Calculated properties

Compound & Symmetry & Method & Cell volume per atom [Å³/atom] \\
\hline
SiGe$_{3}$Cl$_{8}$ & Pm & DFT-LDA & 26.0 \\